Computed values

Within ωB97X-D3(BJ), the gas-phase reaction CH3CH2SH + Si(OCH3)(OSiH3)3 → Si(OH)(OSiH3)3 + CH3CH2SCH3 (second reactant: a molecular model of a methoxy group; surface modeled: silica) is found to have a H-O distance (new bond in the first product) of 0.96 Å, a H-O Mayer bond order (new bond in the first product) of 0.93, a C-S distance (new bond in the second product) of 1.80 Å, a C-S Mayer bond order (new bond in the second product) of 1.03 and a Hirshfeld charge on the C at the reaction site in the second product of -0.13 e.

the anation of aqueous [GaF3(H2O)3] by F⁻ to give [GaF4(H2O)2]⁻ and H2O was studied in r2SCAN-D4/SMD//B3LYP-D4 with 12 explicit outer waters (remark: the same calculation in ωB97M-V/SMD missed its lab check; the method's mean absolute error on like measurements is 1.9 log units), where its log10 of the binding constant at 25 °C equals 1.2.

a single B adatom on Ag(111) was studied in r2SCAN+rVV10, where its distance to the nearest Ag atom (at the easiest hop's saddle) equals 2.04 Å, its height above the clean surface's outermost atom (at the easiest hop's saddle) equals 1.00 Å, its Bader charge (at the easiest hop's saddle) equals 0.06 e and its magnitude of its Hirshfeld spin moment (at the easiest hop's saddle) equals 0.00 μB.

N on O's site in amorphous In-Ga-Zn oxide (In:Ga:Zn = 1:1:2) (at an O site originally bonded to Zn at 1.97 Å, In at 2.12 Å, In at 2.17 Å, In at 2.30 Å) was studied in DD-PBE0 (remark: a learned potential made the glass; not checked against measurements, and a related check on crystals missed; a single hole may be bound too weakly; one site in one model), where its effective correlation energy U equals -0.29 eV.

Within r²SCAN, an O atom (bonded to 3 In and 1 Zn; 3.54 Å from the defect) at an O vacancy holding one H (charge +1; as H on metal; the missing O was bonded to 1 In, 1 Ga and 1 Zn; nearest metals Zn at 1.9 Å, Ga at 2.0 Å, In at 2.2 Å, Ga at 2.6 Å and Ga at 2.9 Å) in amorphous InGaZnO4 (remark: such values missed their lab check; a learned potential made the glass) is found to have a quadrupole coupling C_Q of ¹⁷O of 2.28 MHz and a field-gradient asymmetry η of 0.70.

The reaction Mo(cht)(CO)3 → Mo(cht)(CO)2* + CO (Mo(cht)(CO)3 = tricarbonyl(cycloheptatriene)molybdenum) at a full inhibitor layer of bis(dimethylamino)dimethylsilane (bound by SiMe2(NMe2)2 + H* → SiC4H12N* + C2H7N; 2.1 per nm²) on amorphous SiO2 surface with an OH density of 4.1 nm⁻² (1.45 nm² supercell) was studied in r2SCAN+rVV10 (remark: not checked against measurements; an unconfirmed saddle; one patch of a glass that a learned potential made; other bonds change too; the slab has a lower form), where its transition-state energy (relative to the separated reactants) equals 1.47 eV, its activation barrier (from the adsorbed state) equals 2.31 eV and its shift of the transition-state energy by the inhibitor (inhibited less uninhibited surface, each at its best site) equals 0.79 eV.

Within DD-PBE0 on HSE06 geometries, substitutional N on the O site paired with substitutional N on the O site in monoclinic gallium sesquioxide (charge +1, spin 1/2, on the O site with 3 Ga at a mean 1.87 Å and the O site with 3 Ga at a mean 1.87 Å, about C2h symmetry, nucleus: Ga with 3 O at 1.82 to 1.87 Å and 1 N at 1.97 Å, 1.97 Å from the atom with the most spin, mean of 4 alike) (remark: this charge is never the stable one) is found to have a quadrupole coupling eQVzz/h of ⁶⁹Ga of 26.3 MHz and a net spin on the atom (in its Voronoi cell) of 0.009 electrons.

Within r2SCAN+rVV10, MeOH adsorbed on amorphous HfO2 with 6.7 F per nm² (coverage 0.84 × 10¹⁴ cm⁻², molecular state) (remark: one small patch, and a learned potential made the glass; the surface is metastable, as it has a lower form; a bond of the surface opens) is found to have a net Bader charge on the adsorbate of 0.07 e and a vacuum level shift on adsorption of -0.54 eV.

Within r2SCAN+rVV10, adsorbed GaCl3 on the distorted bare c-TaN(100) surface (coverage 0.65 × 10¹⁴ cm⁻², molecular state) (remark: partly dissociated, with a bond stretched by over 18%; the thin slab distorts; the surface is metastable, as it has a lower form; at best metastable, as a reacted form is lower in r2SCAN+rVV10) is found to have a net Bader charge on the adsorbate of -1.15 e and a work function change on adsorption of 1.10 eV.

Within transition-state theory on rev-vdW-DF2//r2SCAN+rVV10, the reaction [C2H3O2]* + Mo(C6H6)2 → [C2H3O2]Mo(C6H6)* + C6H6 at a full inhibitor layer of acetic acid (bound by AcOH + NH2* → C2H3O2* + NH3; 4.3 per nm²), less one molecule per cell, on amorphous Si3N4 with 4.3 NH2 and 4.3 NH per nm² (1.16 nm² cell, gas at 10 Pa) (remark: not checked against measurements; from a constrained structure, not a true saddle; its edge-sharing tetrahedra may be unusually reactive; one patch of a glass that a learned potential made; the slab has a lower form; the true top may be higher; with estimated vibrations) is found to have a Arrhenius activation energy of the reaction from the adsorbed state (250 °C) of 0.70 eV and a log10 of the rate constant of the reaction from the adsorbed state in s⁻¹ (250 °C) of 5.5.

the gas-phase reaction SiCl3(CH2CH2CH3) + Si(OSiH3)3 → SiCl2(CH2CH2CH3) + SiCl(OSiH3)3 (second reactant: a molecular model of an E′ centre, which is a threefold Si with an unpaired electron; surface modeled: silica) was studied in ωB97M-V//ωB97X-D3(BJ) (remark: not checked against measurements), where its reaction enthalpy at 298 K equals -31.3 kJ/mol, its Gibbs energy of reaction at 100 °C and 1 bar equals -33.6 kJ/mol, its Gibbs energy of reaction at 200 °C and 1 bar equals -34.5 kJ/mol, its Gibbs energy of reaction at 300 °C and 1 bar equals -35.4 kJ/mol and its Gibbs energy of reaction at 400 °C and 1 bar equals -36.4 kJ/mol.

Within HSE, substitutional Y on the Hf site in hafnium zirconate (HfZrO4) in No. 7 (overall spin moment 1 μB when the defect charge is 0, 0 μB when it is -1) (remark: the same atoms are lower as another defect; such values missed their lab check) is found to have an effective phonon energy (charge 0, along the 0/-1 configuration coordinate) of 27 meV, a relaxation energy (charge -1, from the geometry of charge 0) of 1.36 eV, a Huang Rhys factor (charge -1, from the geometry of charge 0) of 39, an effective phonon energy (charge -1, along the 0/-1 configuration coordinate) of 31 meV and an emission width at 0 K (electron capture at charge 0) of 0.58 eV.

Within r2SCAN-D4//PBE0-D3(BJ), the gas-phase reaction WCl5(PMe3) → WCl5 + PMe3 (remark: this method missed its lab check; spin-orbit coupling is treated only roughly) is found to have a bond dissociation enthalpy at 298 K of 143.1 kJ/mol.

Within harmonic transition-state theory on optB88-vdW//rev-vdW-DF2, the reaction NH3* + I* → NH2* + HI* on Si-terminated tetragonal MoSi2(112) (remark: the same calculation in rev-vdW-DF2 missed its lab check on barriers) is found to have a log10 of the backward rate constant in s⁻¹ (300 °C, per site at unit coverages) of 12.2.

the reaction GaFI2(g) + e⁻ → GaFI⁺(g) + I(g) + 2e⁻ was studied in r2SCAN-D4//ωB97X-D3(BJ) (remark: not checked against measurements), where its thermochemical threshold energy at 0 K equals 11.05 eV.

An O atom (bonded to 3 In at 2.08 to 2.17 Å) in amorphous multicomponent oxide with In, Ga and Zn cations in a mole ratio of 4:1:1 (no defects, quench #2) was studied in HSE06 on r2SCAN geometries (remark: such values missed their lab check; a learned potential made the glass), where its quadrupole coupling C_Q of ¹⁷O equals 3.50 MHz.

Bis(ethylcyclopentadienyl)ruthenium adsorbed on a full inhibitor layer of hexamethyldisilazane (bound by SiMe3(NHSiMe3) → Si2C6H18N* + ½ H2; 1.9 per nm²) on pristine Ru(0001) (1.57 nm² supercell) was studied in transition-state theory on rev-vdW-DF2//r2SCAN+rVV10 (remark: not checked against measurements; with estimated vibrations), where its log10 of the rate constant of molecular desorption in s⁻¹ (150 °C) equals 12.1.

the first transition state in the aqueous cleavage of the Nb-O bond of NbO(OH)2-ONbO(OH)2 (a cluster model of Nb2O5) by HCl (3 further explicit waters, etchant at 1 mol/L, its parts already together, a path on which the metal first binds the new group; at this point: Nb-Cl forms) was studied in B3LYP-D4/C-PCM, where its Nb-O distance (bond to the leaving group) equals 1.914 Å, its magnitude of the imaginary frequency equals 83 cm-1, its Nb-Cl distance (forming bond) equals 3.215 Å and its angle between the forming bond and the bond to the leaving group equals 77 degrees.

tetragonal (P42/nmc) Hf0.5Zr0.5O2 with Ce on 6.25% of the cation sites (clamped to the polar phase's (001) plane at -3% biaxial strain, in its own lowest orientation, one quasi-random Hf15Zr15Ce2O64 cell) was studied in r²SCAN (remark: not checked against measurements), where its shortest edge of the pseudocubic cell equals 4.926 Å, its middle edge of the pseudocubic cell equals 5.127 Å and its longest edge of the pseudocubic cell equals 5.281 Å.

Within HSE06 on r2SCAN+rVV10 geometries, antipolar orthorhombic (Pbca) HfO2 with Zr on 25% of the cation sites, with the dopants filling adjacent cation planes in turn, normal to the polar phase's a axis (relaxed lattice, Hf24Zr8O64 simulation cell) (remark: not checked against measurements) is found to have an energy relative to the polar Pca21 phase of -11.9 meV per formula unit.

Intact adsorbed pyridine on bare W(110) surface (adsorbed at an areal density of 0.88/nm²) was studied in r2SCAN on r2SCAN+rVV10 geometries, where its work function with the adsorbate equals 4.25 eV.

Within B2GP-PLYP-D3(BJ)//ωB97X-D3(BJ), the gas-phase ion-pair dissociation e⁻ + YOBr → YBr⁺ + O⁻ + e⁻ (remark: not checked against measurements) is found to have a thermochemical threshold energy at 0 K of 11.77 eV.

Within B2GP-PLYP-D3(BJ)//ωB97X-D3(BJ), the gas-phase dissociative ionization e⁻ + PO(OMe)2 → PO(OMe)⁺ + OCH3 + 2 e⁻ (remark: not checked against measurements) is found to have a thermochemical threshold energy at 0 K of 12.28 eV.

Within r²SCAN, an O atom (bonded to 2 In and 1 Ga at 1.88 to 2.28 Å) in amorphous multicomponent oxide with In, Ga and Zn cations in a mole ratio of 3:1:1 (no defects, quench #2) (remark: such values missed their lab check; a learned potential made the glass) is found to have a quadrupole coupling C_Q of ¹⁷O of 3.80 MHz and a field-gradient asymmetry η of 0.85.

Within GGA-PBEsol, iridium ditelluride (IrTe2) in No. 164 (r²SCAN geometry) (remark: without dispersion, so weakly bound layers or chains may lie too far apart) is found to have a mean Fermi velocity of 6.23 ×10⁵ m/s.

Within r2SCAN+rVV10, a parallel bilayer of HfS2 on ZrS2 with its upper layer shifted 7/12 of the cell's long diagonal from AbC CaB stacking (sites lettered from the bottom, anions in capitals, strained to a common lattice, AbC AbC is at 1/3) (remark: not checked against measurements) is found to have an energy relative to AbC AbC stacking of 24.32 meV per unit cell, an interlayer spacing between the facing atomic planes of 3.169 Å and an electrostatic potential step (vacuum above minus below) of 14.7 mV.

Within r2SCAN + Boltzmann transport with electron-phonon scattering, C15 HfNi2 in Fd-3m (remark: this method missed its lab check on Hall coefficients for a constant mean free path) is found to have an ordinary weak-field Hall coefficient at 295 K (negative if electron-like) of -2.40 ×10⁻¹⁰ m³/C and a phonon-limited Hall mobility at 295 K of 4.2 cm²/(V s).

Within binary-encounter-Bethe (BEB) theory on Hartree-Fock orbitals with an ωB97M-V threshold, gaseous ClO2 (name: chlorine dioxide) (remark: not checked against measurements; its ionization threshold is unsure) is found to have a total electron-impact ionization cross section at 12 eV of 0.0464 Å², a total electron-impact ionization cross section at 15 eV of 0.266 Å², a total electron-impact ionization cross section at 20 eV of 0.982 Å², a total electron-impact ionization cross section at 30 eV of 2.57 Å², a total electron-impact ionization cross section at 50 eV of 4.26 Å² and a total electron-impact ionization cross section at 70 eV of 4.90 Å².

the aqueous cleavage of the Zn-O bond of Zn(OH)(H2O)2-OIn(OH)2(H2O) (a cluster model of an oxide of In, Ga, Zn or Sn, such as IGZO or ITO) by F⁻ (3 additional explicit waters, etchant concentration 1 mol/L, via initial coordination of the entering group to the metal) was studied in ωB97M-V/SMD//B3LYP-D4 (remark: this method missed its lab check; the change with temperature is unreliable; the metal has fewer neighbors than in many solids, so may react far more easily than its film; the metal may hold too few waters; ωB97M-V's barriers on metals are below measured ones; forms with a further bridge, which can be much lower, were left out), where its Gibbs energy barrier at 80 °C (largest rise from the reactants or any minimum reached first) equals 39.5 kJ/mol and its log10 of the Eyring rate per bond in s⁻¹ (80 °C, 1 mol/L of etchant) equals 7.0.

Within LDA, Al0.75Sc0.25N (wurtzite), Ga content 8.33% of cation sites ((0001)-oriented film at -2% epitaxial strain, biaxial, one Al32Sc12Ga4N48 special quasirandom structure, uniform switching through the hexagonal layered (h-BN-type) phase) (remark: the same calculation in r2SCAN+rVV10 missed its lab check; real films switch at far lower fields) is found to have an intrinsic coercive field from the path's steepest slope (forward) of 34.8 MV/cm and an intrinsic coercive field from the path's steepest slope (backward) of 34.3 MV/cm.

O at the Σ13 (431) symmetric tilt boundary with a [-111] tilt axis in bcc molybdenum (interstitial solute, 3.95×10¹⁴ atoms/cm²) was studied in LAK + Landauer transport (remark: the same calculation in r2SCAN missed its lab check on pure metals' clean boundaries; may not be converged), where its specific resistance added to the clean boundary's equals 0.14 fΩ m², its specific resistance equals 1.00 fΩ m², its mean electron reflection probability equals 53.3 % and its Landauer conductance per area equals 0.5316 ×10¹⁵ S/m².

O on P's site in zinc-blende BP in F-43m was studied in HSE, where its distance from the O atom to its nearest neighbour, B (charge +1) equals 1.67 Å, its displacement of the O atom from the lattice site (charge +1) equals 0.33 Å, its distance from the O atom to its nearest neighbour, B (charge 0) equals 1.66 Å, its displacement of the O atom from the lattice site (charge 0) equals 0.40 Å, its distance from the O atom to its nearest neighbour, B (charge -1) equals 1.49 Å and its displacement of the O atom from the lattice site (charge -1) equals 0.52 Å.